Within DFT (r2SCAN), AgZnInTe3 (Cm) is found to have a lowest phonon frequency ω_min across Γ (acoustic modes excluded) and the cell-doubling q-points from r2SCAN of 25 cm⁻¹.